Crystal & Theory & Remark & Result \\
\hline
fcc Al(110) on an orthorhombic AlGaN$_{2}$(100) [wurtzite (11-20)] substrate, fit 3 & r2SCAN+rVV10 & this method failed a lab check: work of separation & W$_{sep}$ 2.13 J/m2 \\
Fm-3m NaBr(100) on C2/m SrBi2O4(100) & r2SCAN+rVV10 & - & W$_{sep}$ 0.252 J/m2; minimum distance across the interface d$_{min}$ 2.64 Å; interfacial dipole shift 0.590 eV \\
hexagonal WSe$_{2}$(0001) on a palmierite-type Ba$_{3}$P$_{2}$O$_{8}$(0001) substrate & r2SCAN+rVV10 & - & W$_{sep}$ 0.329 J/m2; minimum distance across the interface d$_{min}$ 3.61 Å; interfacial dipole shift 0.431 eV \\
P-3m1 MgCl2(0001) on Pna21 MgSiN2(100) & r2SCAN+rVV10 & - & W$_{sep}$ 0.428 J/m2; minimum distance across the interface d$_{min}$ 1.98 Å; interfacial dipole shift 0.869 eV \\